First-principles data

1. LaYO3 in P-3m1, +1.6% equibiaxial strain in (0001): LDA ε⊥ (normal to the (0001) plane) -2.028 %
2. Cd2SSe in P3m1, -4.5% biaxial strain in the (0001) plane: PBEsol ε⊥ (normal to the (0001) plane) 4.151 %
3. Zn3InAlO6 in R3m, -1% biaxial strain in the (0001) plane: PBEsol ε⊥ (normal to the (0001) plane) 0.851 %
4. Mg3Al2O6 in R3m, -1.6% biaxial strain in the (0001) plane: PBEsol ε⊥ (normal to the (0001) plane) 1.065 %
5. Ge2SiN4 in R3m, +1.5% equibiaxial strain in (0001): PBE ε⊥ (normal to the (0001) plane) -0.387 %
6. ZrMoN2 in P-6m2, +1% equibiaxial strain in (0001): PBEsol ε⊥ (normal to the (0001) plane) -1.034 %
7. LuLaRu6Si4 in P6/mmm, -2% equibiaxial strain in (0001): r²SCAN ε⊥ (normal to the (0001) plane) 1.707 %
8. AlInO3 in R-3c, -1% biaxial strain in the (0001) plane: PBE ε⊥ (normal to the (0001) plane) 0.602 %
9. Al3As2Sb in P3m1, +1% equibiaxial strain in (0001): r²SCAN ε⊥ (normal to the (0001) plane) -0.419 %
10. FePtAs in P-62m, -2.4% equibiaxial strain in (0001): PBE ε⊥ (normal to the (0001) plane) 4.365 %
11. FeCoSi4 in R-3m, +2.4% equibiaxial strain in (0001): PBEsol ε⊥ (normal to the (0001) plane) -2.234 %
12. GeBiGaTe4 in R3m, +2% equibiaxial strain in (0001): rev-vdW-DF2 ε⊥ (normal to the (0001) plane) -2.509 %
13. VSn4S9Se in P3m1, -1.2% equibiaxial strain in (0001): PBE+D3(BJ) ε⊥ (normal to the (0001) plane) 1.048 %
14. CrWN2 in P-6m2, -1.5% equibiaxial strain in (0001): PBEsol (remark: doubtful) ε⊥ (normal to the (0001) plane) 0.674 %
15. Li2TaNbO6 in R3, +3% equibiaxial strain in (0001): PBE ε⊥ (normal to the (0001) plane) -1.510 %
16. TiV2RuO6 in R3, +1% equibiaxial strain in (0001): PBEsol ε⊥ (normal to the (0001) plane) -1.229 %
17. CuPb4Se4S4 in R3m, +1.2% equibiaxial strain in (0001): PBE ε⊥ (normal to the (0001) plane) -0.962 %
18. Rb4TiPtBr12 in P-3m1, -1.6% biaxial strain in the (0001) plane: PBEsol ε⊥ (normal to the (0001) plane) 0.521 %
19. GaAl2N3 in P3m1, +0.5% equibiaxial strain in (0001): PBEsol ε⊥ (normal to the (0001) plane) -0.276 %
20. LiAgNb2O6 in R3, +2.4% equibiaxial strain in (0001): PBE ε⊥ (normal to the (0001) plane) -2.144 %
21. Cd2Zn2S3Se in P3m1, +3% biaxial strain in the (0001) plane: PBEsol ε⊥ (normal to the (0001) plane) -2.215 %
22. Sc2YInO6 in R3, +1.5% biaxial strain in the (0001) plane: r²SCAN ε⊥ (normal to the (0001) plane) -1.442 %
23. TaNbC2 in P-6m2, -1.6% equibiaxial strain in (0001): LDA ε⊥ (normal to the (0001) plane) 0.701 %
24. NiCu4Al2 in R3m, +2.25% equibiaxial strain in (0001): PBE ε⊥ (normal to the (0001) plane) -1.495 %